A Cu-on-In substitution in alpha′-Ag3In (1 in 8) was studied in PET-OMAD-S (machine-learned potential), where its substitution energy E_sub equals 0.59 eV.